## V_O near the a-SiO2/a-InGaZnO4 interface, 1.2 Å from interface 2 in a-InGaZnO4, coordinated by 3 In
r²SCAN results
remark: one site in one model; shallow levels aren't counted; includes a wider rearrangement of the stack; a lower structure may be missing
stable charge state q at EF = EV (amorphous InGaZnO4): 2 e
stable charge state at the CBM of amorphous InGaZnO4: 0.00 e

## an O vacancy with 2 N in place of 2 O beside it near the interface of amorphous Al2O3 on amorphous InGaZnO4, 0.2 Å into the amorphous InGaZnO4 from interface 1
HSE06 results
remark: one site in one model; shallow levels aren't counted; includes a wider rearrangement of the stack
stable charge state q at EF = EV (amorphous InGaZnO4): 4 e
stable charge state at the CBM of amorphous InGaZnO4: 0.00 e